crystal & symmetry & case & method & remark & result & lab value \\
\hline
Ti4MoSi3 & Cmmm & neutral vacant titanium site, 32-atom cell, from the pure elements & r²SCAN+D3(BJ) & - & formation enthalpy 1.83 eV & - \\
Nb2IrSi2 & C2/m & bismuth substitutional on silicon (next to 1 Ir, 7 Nb and 1 Si), 1 in 12 & DFT-r2SCAN & - & density of electronic states g(E) within roughly 0.4 eV on either side of the Fermi level 0.458 states/eV per atom & - \\
SrRuP & P4/nmm & - & DFT-PBEsol & - & density of electronic states g(E) within roughly 0.4 eV on either side of the Fermi level 0.549 states/eV per atom & - \\
TaWMo2 & - & (010) surface slab, about 9 Å thick (on the ordered crystal's own axes) & HISS+SOC & - & work function φ 4.81 eV & - \\
Hf2TiN & Immm & (010) surface, 6.1 Å film & vdW-DF2 & doubtful: it includes the strain energy of another functional's geometry & specific surface energy 1.72 J m⁻² & - \\
In2Ga2SSe3 & Pm & 2D slab, 2 layers & rev-vdW-DF2 & - & conduction-band effective mass 0.17 m_0 & - \\
Ti3Mo4RuN8 & Cm & - & WC & - & density of electronic states g(E) within roughly 0.4 eV on either side of the Fermi level 0.368 states/eV per atom & - \\
CsKNaP & P-3m1 & - & DFT-r2SCAN & - & lattice constant a 5.223 angstrom; lattice parameter c 11.85 angstrom; mass per unit volume 2.680 g cm⁻³; mean nearest-neighbour distance 3.270 angstrom; shortest interatomic contact 3.016 angstrom & - \\
BaV2F6(11-20) slab & P-31m & 8.3 Å film & DFT-HSE06 & not the ground state & magnetization M 0.67 μB/atom & - \\
ScV2B6 & P6/mmm & neutral boron interstitial, 27-atom cell, from the pure elements & DFT-PBEsol & - & formation enthalpy 3.62 eV & - \\
ZrPd2Cu(100) slab & Pmmn & 6.8 Å film & DFT-HSE06 & - & work function φ 4.11 eV & - \\
Pd3NiCu2(110) slab & P4/mmm & 4.1 Å film & DFT-r2SCAN & doubtful: it includes the strain energy of another functional's geometry & specific surface energy 1.67 J m⁻² & - \\
IrSn4 & C2/m & neutral vacant iridium site, 30-atom cell & DFT-PBEsol & - & density of electronic states g(E) within roughly 0.4 eV on either side of the Fermi level 0.422 states/eV per atom & - \\
FePt2Au & - & (11-20) surface slab, about 8 Å thick, with Li for the outermost Au & DFT-HSE06 & - & density of electronic states g(E) within roughly 0.2 eV on either side of the Fermi level 0.313 states/eV per atom; spin polarization near E_F -36.46 %; max. atomic spin moment m_s 3.450 Bohr magnetons & - \\
AuZn2Ga(110) slab & P4/mmm & 12.3 Å film & DFT-PBEsol & - & specific surface energy 0.57 J m⁻² & - \\
Cs4HBr3 & Cmmm & tellurium substitutional on bromine (site 1 of 2), 16.7% Te & SOGGA & - & net spin magnetic moment per cell 1 Bohr magnetons; max. atomic spin moment m_s 0.332 Bohr magnetons & - \\
Cu2O & Pn-3m & (311) surface, 6.4 Å film & vdW-DF2 & doubtful: it includes the strain energy of another functional's geometry & specific surface energy 0.90 J m⁻² & - \\
ScPt5P & P4/mmm & neutral vacant platinum site (12-fold site), 28-atom cell & DFT-r2SCAN & - & density of electronic states g(E) within roughly 0.4 eV on either side of the Fermi level 0.239 states/eV per atom & - \\
NbRhSi & Pnma & neutral Rh vacancy, 24-atom cell, from the pure elements & DFT-PBEsol & - & formation enthalpy 3.08 eV & - \\
Co3PtPd2(100) slab & C2/m & 16.4 Å film & DFT-r2SCAN & - & mean nearest-neighbour distance 2.527 angstrom; distance between the top and bottom atomic planes of the slab 14.67 angstrom; shortest interatomic contact 2.441 angstrom & - \\
tungsten(VI) oxide & P2_12_12_1 & fluorine substitutional on oxygen (site 3 of 3), 1 in 24 & DFT-HSE06 & - & computed largest spacing between adjacent energy levels near the Fermi level 2.289 eV; computed HOMO-LUMO gap 0.000 eV & undoped WO3 (P21/c): band gap = 2.6 eV (bulk) \\
YAl3O6 & - & (100) film, about 10 Å thick (on the ordered crystal's own axes) & DFT-HSE06 & - & computed E_g^dir 4.175 eV & - \\
In4Al4PNAs6 & I-42m & - & PET-OMat-S+D3(BJ) (machine-learned potential) & - & volume 23.4 Å3/atom & - \\
ordered TaSe0.75S1.25 & Cm & - & r²SCAN+D3(BJ) & - & B_0 45 GPa & - \\